r²SCAN+rVV10 predicts that ferroelectric orthorhombic (Pca2_1) Hf0.5Zr0.5O2(001) sandwiched between short-circuited Si-terminated CoSi2(001) electrodes (8 cation planes thick, ordered alloy, fluorite-type CoSi2 strained to fit the film, abrupt single-domain model, polarization counted from cubic fluorite, with 1/2 O added and 1/2 H added for each outermost cation at its top interface, at the bottom electrode) (remark: this method missed its lab check; the electrode is strained by up to 5.1%; an electrode reconstructed; electrons in the film probably pin an interface's barrier; includes any change in the interface's bonding) has a change in the electron barrier on polarization switching (pointing away from the electrode minus toward it) of -0.20 eV.
HSE06 gives an N vacancy with added 2 H near the interface of SiO2 on GaN(1-100) (0.5 Å into the GaN from interface 1) (remark: one site in one model; shallow levels aren't counted; the passivant doesn't stay bonded at the defect; the defect moves or rebonds away from this site; includes a wider rearrangement of the stack; its depth differs with its charge) a stable charge with the Fermi level at the VBM of GaN of 5 e.
DD-RSH-CAM gives Sn on the Sb site in orthorhombic antimony(III) selenide in Pnma (on the 4c site with 5 Se neighbours at a mean 2.84 Å) a distance from the Sn atom to its nearest neighbour, Se (charge +1) of 2.53 Å, a displacement of the Sn atom from the lattice site (charge +1) of 0.55 Å, a distance from the Sn atom to its nearest neighbour, Se (charge -1) of 2.73 Å and a displacement of the Sn atom from the lattice site (charge -1) of 0.22 Å.
r2SCAN predicts that Ir self-diffusion along the coincidence interface of Ir(111) with β-Si3N4(0001) (matched at 25:3 surface cells, rotated by 30°, Si3N4 strained by 3.2% and 3.2%) (remark: this method missed its lab check; an idealized interface) has a formation energy of the Ir vacancy of 0.29 eV and a formation energy of the Ir self-interstitial of 0.81 eV.
r2SCAN predicts that C on the Se site in ordered Mg0.25Zn0.75Se in P-43m (an ordered alloy) has a distance from the C atom to its nearest neighbour, Se (charge +3) of 1.95 Å, a displacement of the C atom from the lattice site (charge +3) of 2.62 Å, a distance from the C atom to its nearest neighbour, Se (charge +1) of 1.97 Å, a displacement of the C atom from the lattice site (charge +1) of 1.29 Å, a distance from the C atom to its nearest neighbour, Zn (charge 0) of 2.01 Å and a displacement of the C atom from the lattice site (charge 0) of 0.13 Å.
LAK on r²SCAN geometries gives a Zn atom (bonded to 4 O; 3.96 Å from the defect) at an O vacancy with one H 2.2 Å away (charge -1; as H on metal; the missing O was bonded to 1 Ga and 2 Zn; the metals nearest to the vacant site are Zn at 1.6 Å, Ga at 1.7 Å, Zn at 1.7 Å, Zn at 2.7 Å and Zn at 3.3 Å) in amorphous InGaZnO4 (remark: such values missed their lab check; a learned potential made the glass; it may ionize in a larger cell; metals trap two of the electrons, and in HSE06 such forms are almost never as stable as charge +1) a quadrupole coupling C_Q of ⁶⁷Zn of 29.8 MHz.
HSE06 on r²SCAN geometries predicts that BAs (space group F-43m) doped with Mg to 2.3×10²¹ cm⁻³ (6.25% substitution of B) (periodic array of neutral dopants, at the undoped r2SCAN lattice, no spin-orbit coupling) (remark: this method missed its lab check) has an optical effective mass (undoped host with as many holes in rigid bands) of 0.380 m_e and a unscreened plasma energy (undoped host with as many holes in rigid bands) of 2.88 eV.
HSE06 predicts that interstitial H near the interface of Al2O3 on 4H-SiC(0001) (5.1 Å into the 4H-SiC from interface 2, the C face, (000-1), of 4H-SiC against Al2O3, bonded to 1 C + 1 Si at charge +1, bonded to 3 Si at charge -1) (remark: one site in one model; this method missed its lab check) has an isotropic Si-29 hyperfine coupling of the atom with the most spin (charge state 0) of -167.3 MHz.